Calculated properties

B6P (space group R-3m), at a pressure of 3 GPa
functional: PBE
lattice parameter a: 5.964 Å
lattice parameter c: 11.78 Å
ρ: 2.632 g/cm³
nearest-neighbor distance averaged over all atoms: 1.759 Å
minimum first-shell distance around B: 1.729 Å
first-shell B bond distance (max.): 1.907 Å
measured: B6P (boron carbide type, R-3m) at ambient pressure: density 2.597 g/cm³ (300 K, X-ray); B6P (rhombohedral, R-3m) at ambient pressure: a = 5.984, c = 11.85 Å